We ran r2SCAN on melt-quenched amorphous Ca₄₄Co₃₆Zr₂₀ (remark: a learned potential made the glass) and found that its gravimetric density is 3.603 g cm⁻³, its average coordination number Z is 11.8, its average bond length d_avg is 3.244 Å and its ΔE_f is 0.109 eV per atom.

When glassy Hf₀.₅₅Ti₀.₄₅O₂ is calculated with r2SCAN+rVV10 (remark: a learned potential made the glass), the gravimetric density is 7.104 g cm⁻³, the modulus of elasticity in tension is 130 GPa, the average number of nearest neighbors per cation is 6.01, the average bond length d_avg is 2.032 Å and the ΔE_f is -3.54 eV per atom.

When glassy Ge₃₇Sb₃₃Se₃₀ is calculated with r2SCAN+rVV10 (remark: a learned potential made the glass), the gravimetric density is 5.308 g cm⁻³, the modulus of elasticity in tension is 33.2 GPa, the average coordination number Z is 3.18, the average bond length d_avg is 2.612 Å and the ΔE_f is 0.000335 eV per atom.

We ran r2SCAN+rVV10 on glassy SiBAlOxNy (Si:B:Al = 67:17:16, O:N = 54:46) (remark: a learned potential made the glass) and found that its gravimetric density is 2.676 g cm⁻³, its modulus of elasticity in tension is 139 GPa, its average number of nearest neighbors per cation is 3.85, its average bond length d_avg is 1.678 Å and its ΔE_f is -1.97 eV per atom.

When glassy Ti₀.₃₇La₀.₃₆Hf₀.₂₇O₁.₈₂ is calculated with r2SCAN+rVV10 (remark: a learned potential made the glass), the gravimetric density is 6.308 g cm⁻³, the modulus of elasticity in tension is 109 GPa, the average number of nearest neighbors per cation is 6.39, the average bond length d_avg is 2.218 Å and the ΔE_f is -3.63 eV per atom.

We ran r2SCAN on melt-quenched amorphous Mo₃₅W₆₅ (remark: a learned potential made the glass) and found that its gravimetric density is 15.56 g cm⁻³, its average coordination number Z is 12.9, its average bond length d_avg is 2.889 Å and its ΔE_f is 0.388 eV per atom.

When glassy Zn₀.₇In₀.₃O₁.₁₅ is calculated with r2SCAN+rVV10 (remark: a learned potential made the glass), the gravimetric density is 6.028 g cm⁻³, the modulus of elasticity in tension is 93.5 GPa, the average number of nearest neighbors per cation is 4.54, the average bond length d_avg is 2.047 Å and the ΔE_f is -1.60 eV per atom.

We ran r2SCAN+rVV10 on glassy Ge₃₅Se₅₀Te₁₅ (remark: a learned potential made the glass) and found that its gravimetric density is 4.585 g cm⁻³, its modulus of elasticity in tension is 19.5 GPa, its average coordination number Z is 2.70, its average bond length d_avg is 2.450 Å and its ΔE_f is -0.133 eV per atom.

We ran r2SCAN+rVV10 on amorphous As40Sb30Te30 (remark: a learned potential made the glass) and found that its gravimetric density is 5.680 g cm⁻³, its modulus of elasticity in tension is 25.7 GPa, its average coordination number Z is 2.82, its average bond length d_avg is 2.720 Å and its ΔE_f is 0.0818 eV per atom.

We ran a learned potential on glassy Sb₈Se₆₄.₂Si₁₉Te₈.₈ and found that its specific mass is 3.928 g cm⁻³ and its number density is 30.73 atoms/nm³.

We ran r2SCAN+rVV10 on glassy Si₀.₅Ta₀.₅O₂.₂₅ (remark: a learned potential made the glass) and found that its gravimetric density is 4.958 g cm⁻³, its modulus of elasticity in tension is 76.5 GPa, its average number of nearest neighbors per cation is 4.72, its average bond length d_avg is 1.805 Å and its ΔE_f is -2.98 eV per atom.

We ran a learned potential on glassy As₂₄Ge₁₁.₅Sb₂₄.₅Se₄₀ and found that its specific mass is 4.935 g cm⁻³, its number density is 33.87 atoms/nm³ and its MCN is 2.842.

We ran r2SCAN+rVV10 on glassy Ge₂₁Se₇₉ (remark: a learned potential made the glass) and found that its gravimetric density is 4.176 g cm⁻³, its modulus of elasticity in tension is 13.7 GPa, its average coordination number Z is 2.42, its average bond length d_avg is 2.375 Å and its ΔE_f is -0.104 eV per atom.

We ran r2SCAN+rVV10 on glassy Si₀.₄₆Al₀.₃Ca₀.₂₄O₁.₆₁ (remark: a learned potential made the glass) and found that its gravimetric density is 2.676 g cm⁻³, its modulus of elasticity in tension is 74.9 GPa, its average number of nearest neighbors per cation is 4.63, its average bond length d_avg is 1.935 Å and its ΔE_f is -3.16 eV per atom.

We ran r2SCAN on melt-quenched amorphous B₈Fe₆₉P₂₃ (remark: a learned potential made the glass) and found that its gravimetric density is 6.853 g cm⁻³, its average coordination number Z is 11.5, its average bond length d_avg is 2.493 Å and its ΔE_f is -0.118 eV per atom.

When glassy SiAlOxNy (Si:Al = 61:39, O:N = 70:30) is calculated with r2SCAN+rVV10 (remark: a learned potential made the glass), the gravimetric density is 2.789 g cm⁻³, the modulus of elasticity in tension is 136 GPa, the average number of nearest neighbors per cation is 4.14, the average bond length d_avg is 1.738 Å and the ΔE_f is -2.40 eV per atom.

We ran r2SCAN+rVV10 on amorphous Ti83Al17 oxide (remark: a learned potential made the glass) and found that its gravimetric density is 3.829 g cm⁻³, its modulus of elasticity in tension is 135 GPa, its average number of nearest neighbors per cation is 5.52, its average bond length d_avg is 1.925 Å and its ΔE_f is -3.28 eV per atom.

When amorphous Hf66Al29Zr5 oxide is calculated with r2SCAN+rVV10 (remark: a learned potential made the glass), the gravimetric density is 7.863 g cm⁻³, the modulus of elasticity in tension is 157 GPa, the average number of nearest neighbors per cation is 5.97, the average bond length d_avg is 2.044 Å and the ΔE_f is -3.59 eV per atom.

When glassy B₃₇N₁₀W₅₃ is calculated with r2SCAN (remark: a learned potential made the glass), the gravimetric density is 14.67 g cm⁻³, the average coordination number Z is 10.1, the average bond length d_avg is 2.506 Å and the ΔE_f is 0.0323 eV per atom.

When amorphous B50Y32Al18 oxide is calculated with r2SCAN+rVV10 (remark: a learned potential made the glass), the gravimetric density is 3.527 g cm⁻³, the modulus of elasticity in tension is 83.9 GPa, the average number of nearest neighbors per cation is 4.51, the average bond length d_avg is 1.915 Å and the ΔE_f is -3.15 eV per atom.

We ran r2SCAN on melt-quenched amorphous B₁₀C₈Fe₈₂ (remark: a learned potential made the glass) and found that its gravimetric density is 7.396 g cm⁻³, its average coordination number Z is 12.1, its average bond length d_avg is 2.494 Å and its ΔE_f is 0.114 eV per atom.

When melt-quenched amorphous B₁₇Ni₅₀W₃₃ is calculated with r2SCAN (remark: a learned potential made the glass), the gravimetric density is 13.20 g cm⁻³, the average coordination number Z is 12.0, the average bond length d_avg is 2.528 Å and the ΔE_f is 0.0477 eV per atom.

We ran r2SCAN+rVV10 on glassy Zn₀.₄₁Ge₀.₃W₀.₂In₀.₀₉O₁.₇₄₅ (remark: a learned potential made the glass) and found that its gravimetric density is 5.609 g cm⁻³, its modulus of elasticity in tension is 65.9 GPa, its average number of nearest neighbors per cation is 4.63, its average bond length d_avg is 1.914 Å and its ΔE_f is -1.84 eV per atom.

We ran r2SCAN+rVV10 on glassy Si₀.₃Ga₀.₂₆Zn₀.₂₅W₀.₁₉O₁.₈₁ (remark: a learned potential made the glass) and found that its gravimetric density is 4.490 g cm⁻³, its modulus of elasticity in tension is 61.2 GPa, its average number of nearest neighbors per cation is 4.35, its average bond length d_avg is 1.817 Å and its ΔE_f is -2.28 eV per atom.

We ran r2SCAN+rVV10 on glassy SiLaBOxNy (Si:La:B = 65:30:5, O:N = 85:15) (remark: a learned potential made the glass) and found that its gravimetric density is 3.907 g cm⁻³, its modulus of elasticity in tension is 87.9 GPa, its average number of nearest neighbors per cation is 4.86, its average bond length d_avg is 2.028 Å and its ΔE_f is -2.90 eV per atom.

We ran r2SCAN+rVV10 on glassy As₂₃Se₅₇Te₂₀ (remark: a learned potential made the glass) and found that its gravimetric density is 4.699 g cm⁻³, its modulus of elasticity in tension is 15.6 GPa, its average coordination number Z is 2.29, its average bond length d_avg is 2.490 Å and its ΔE_f is 0.0252 eV per atom.

When glassy As₁₁Sb₄₂Se₄₇ is calculated with r2SCAN+rVV10 (remark: a learned potential made the glass), the gravimetric density is 5.312 g cm⁻³, the modulus of elasticity in tension is 21.2 GPa, the average coordination number Z is 2.70, the average bond length d_avg is 2.658 Å and the ΔE_f is -0.115 eV per atom.

We ran r2SCAN+rVV10 on amorphous Ge18S82 (remark: a learned potential made the glass) and found that its gravimetric density is 2.361 g cm⁻³, its modulus of elasticity in tension is 10.9 GPa, its average coordination number Z is 2.36, its average bond length d_avg is 2.171 Å and its ΔE_f is -0.111 eV per atom.

We ran r2SCAN+rVV10 on glassy Si₀.₇₆B₀.₂₄O₁.₈₈ (remark: a learned potential made the glass) and found that its gravimetric density is 2.165 g cm⁻³, its modulus of elasticity in tension is 59.4 GPa, its average number of nearest neighbors per cation is 3.76, its average bond length d_avg is 1.573 Å and its ΔE_f is -2.87 eV per atom.

When amorphous Si77Al23 oxynitride with 40% N is calculated with r2SCAN+rVV10 (remark: a learned potential made the glass), the gravimetric density is 2.846 g cm⁻³, the modulus of elasticity in tension is 146 GPa, the average number of nearest neighbors per cation is 4.07, the average bond length d_avg is 1.717 Å and the ΔE_f is -2.15 eV per atom.

When amorphous Ge35As24Se41 is calculated with a learned potential, the specific mass is 4.559 g cm⁻³, the number density is 36.23 atoms/nm³ and the MCN is 2.961.

We ran r2SCAN+rVV10 on glassy As₇Se₃₉Te₅₄ (remark: a learned potential made the glass) and found that its gravimetric density is 5.182 g cm⁻³, its modulus of elasticity in tension is 16.9 GPa, its average coordination number Z is 2.22, its average bond length d_avg is 2.630 Å and its ΔE_f is 0.0905 eV per atom.